Calculated properties

Sr3Bi2S4Te2 (R-3m), neutral S vacancy (next to 6 Sr), 33-atom cell, from the pure elements; optB88-vdW (remark: doubtful: it includes the strain energy of another functional's geometry); E_form: 5.73 eV
orthorhombic ordered AgSn0.5Si0.5Te2 (Fmm2, #42), neutral Ag interstitial, pure-element reservoirs, 32-atom supercell; PBEsol; E_form: 0.64 eV
trigonal HgCdBeS3 (P3m1, #156), neutral S on the Hg site, pure-element reservoirs, 24-atom supercell; r2SCAN; E_form: 2.58 eV
monoclinic In6AuPd5 (P2/m, #10), neutral Au on the Pd site (site 1 of 3), pure-element reservoirs, 24-atom supercell; HSE06 (remark: doubtful: it includes the strain energy of another functional's geometry); E_form: 1.29 eV
orthorhombic Co5RuWNb (Pmm2, #25), neutral missing W atom, pure-element reservoirs, 32-atom supercell; SOGGA11 (remark: doubtful: it includes the strain energy of another functional's geometry); E_form: 2.43 eV
tetragonal AlZnCuPd (P4mm, #99), neutral missing Zn atom, pure-element reservoirs, 32-atom supercell; HSE06 (remark: doubtful: it includes the strain energy of another functional's geometry); E_form: 1.33 eV
IrBiO4 (P-1), neutral Ir-on-Bi antisite, 36-atom cell, from the pure elements; HSE06 (remark: doubtful: it includes the strain energy of another functional's geometry); E_form: 2.94 eV
tetragonal Ca8N4Se (I-4m2, #119), neutral Se interstitial, pure-element reservoirs, 26-atom supercell; PBEsol; E_form: -3.45 eV
monoclinic AlInScN3 (C2/c, #15), neutral Al on the In site, pure-element reservoirs, 36-atom supercell; r2SCAN; E_form: -2.74 eV
In3Ga3N2As4 (Cm), neutral As vacancy (site 3 of 3), 36-atom cell, from the pure elements; optB86b-vdW (remark: doubtful: it includes the strain energy of another functional's geometry); E_form: 2.43 eV
monoclinic PdIrLa4Te2 (P2/m, #10), neutral C interstitial, pure-element reservoirs, 32-atom supercell; r2SCAN; E_form: 1.42 eV
monoclinic HfGeO4 (C2/c, #15), neutral missing O atom, pure-element reservoirs, 24-atom supercell; PBEsol (remark: doubtful: it relaxed to a cell whose proportions differ from the given one's by over 8%); E_form: 4.04 eV
orthorhombic ordered Ta0.5Nb0.5CuAl (Amm2, #38), neutral Nb on the Al site (next to 2 Al, 4 Cu, 3 Nb and 3 Ta), pure-element reservoirs, 36-atom supercell; HSE06 (remark: doubtful: it includes the strain energy of another functional's geometry); E_form: 1.66 eV
Ni4AuS8 (F-43m), neutral S vacancy (3-fold site), 26-atom cell, from the pure elements; HSE06 (remark: doubtful: it includes the strain energy of another functional's geometry); E_form: 0.18 eV
Mg7In (Fm-3m), neutral Mg vacancy (next to 12 Mg), 64-atom cell, Mg-rich; r2SCAN (remark: doubtful); E_form: 1.14 eV
hexagonal In2Rh3Y3 (P6_3/mcm, #193), neutral missing Y atom, pure-element reservoirs, 32-atom supercell; r2SCAN; E_form: 3.39 eV
LiIO3 (P3), neutral Li vacancy, 30-atom cell, from the pure elements; PBEsol; E_form: 4.79 eV
tetragonal Al3Zn4AgY2 (P-4m2, #115), neutral missing Al atom (4-fold site), pure-element reservoirs, 30-atom supercell; PET-MAD-S 1.6 (machine-learned potential); E_form: 1.15 eV
hexagonal Rh6SrSbAs3 (P-6m2, #187), neutral Sb on the Rh site (11-fold site), pure-element reservoirs, 33-atom supercell; r2SCAN; E_form: 2.90 eV
monoclinic Ga2Cu4LaCa2 (C2/m, #12), neutral missing Ga atom, pure-element reservoirs, 27-atom supercell; r2SCAN+rVV10; E_form: 2.35 eV
orthorhombic Al12RhRu (Amm2, #38), neutral Rh on the Al site (next to 10 Al and 1 Ru), pure-element reservoirs, 28-atom supercell; MACE-MPA-0 (machine-learned potential); E_form: -1.85 eV
monoclinic Sn2Cd2MgSe5 (Cm, #8), neutral missing Sn atom (site 2 of 2), pure-element reservoirs, 30-atom supercell; r2SCAN; E_form: 0.39 eV
Ni3Cu2Al (P-3), neutral Al vacancy, 36-atom cell, from the pure elements; HSE06 (remark: doubtful: it includes the strain energy of another functional's geometry); E_form: 1.35 eV
Zn5S3Te2 (Cm), neutral Te-on-S antisite (site 1 of 3), 30-atom cell, from the pure elements; PBEsol; E_form: 0.86 eV
YPd4Sb2 (P42/mnm), neutral Y-on-Sb antisite, 28-atom cell, from the pure elements; r2SCAN; E_form: 0.52 eV
orthorhombic WTi (Pmmn, #59), neutral missing Ti atom (next to 6 Ti and 8 W), 32-atom cell, Ti-rich growth conditions; PET-MAD-S 1.6 (machine-learned potential); E_form: 2.25 eV
cubic Sn3SrBa4O12 (Im-3m, #229), neutral Sr on the Ba site, pure-element reservoirs, 40-atom supercell; MS-B86bl (remark: doubtful: it includes the strain energy of another functional's geometry); E_form: 0.31 eV
hexagonal Rh3Ta4 (P6/mmm, #191), neutral Ta on the Rh site, 28-atom cell, Ta-rich growth conditions; r2SCAN+D3(BJ)-ATM (remark: doubtful: it includes the strain energy of another functional's geometry); E_form: 0.24 eV
hexagonal ordered W0.75Mo0.25Se0.5Te1.5 (P-6m2, #187), neutral Se on the Te site (site 1 of 3), pure-element reservoirs, 36-atom supercell; vdW-DF3-opt2 (remark: doubtful: it includes the strain energy of another functional's geometry); E_form: -0.79 eV
BaNbAs (P4/nmm), neutral Ba interstitial, 48-atom cell, from the pure elements; r2SCAN+SOC; E_form: 2.21 eV
orthorhombic Nb4SiC2 (Cmcm, #63), neutral missing Nb atom (4-fold site), pure-element reservoirs, 42-atom supercell; r2SCAN; E_form: 4.27 eV
tetragonal Ga2Nb5Sb (I4/mcm, #140), neutral Nb interstitial, pure-element reservoirs, 32-atom supercell; SOGGA (remark: doubtful: it includes the strain energy of another functional's geometry); E_form: 4.17 eV